Compound; Symmetry; Case; Functional; Remark; Enthalpy relative to the Fd-3m phase [meV atom⁻¹]
PbSnO3 (lead metastannate); R-3c; at p = 6 GPa; AM05+SOC; doubtful: it includes the strain energy of another functional's geometry; -147.3